DFT results

When a sheet of MnSn2O2Cl2 (C2/m) (1 layer) is calculated with PBEsol+DMFT (remark: not the ground state), the largest local d moment surviving at long times in the paramagnet is 4.837 μB and the largest instantaneous d-electron local moment is 4.854 μB.
We ran PBEsol+DMFT on Fe3ZnC (Pm-3m, cubic) and found that its largest local d moment surviving at long times in the paramagnet is 1.225 μB and its largest instantaneous d-electron local moment is 2.053 μB.